Crystal  Symmetry  Case  Theory  Remark  Result
scheelite zirconium germanate  -  Rh_{Zr} defect, 1 in 8  DFT (r2SCAN)  -  length of lattice vector a 4.862 angstrom; unit-cell edge length c 10.63 angstrom; volume change per atom -0.095 %
monoclinic ZrVMo₂N₄  P2/m  -  vdW-DF3-opt1  -  density of states N(E) averaged over approximately E_F ± 0.4 eV 0.457 states/eV per atom
ferroelectric RbH2PO4  Fdd2  F substituting for O (next to 1 H and 1 P), 1 in 16  WC  doubtful  total spin magnetic moment of the cell 0.407 μ_B; maximum spin magnetic moment on a single atom 0.006 μ_B
Na₃CrO₄  -  (100) film, about 10 Å thick (on the ordered crystal's own axes), with Se for the outermost O  hybrid DFT (HSE06)  doubtful  CBM depth below vacuum 4.50 eV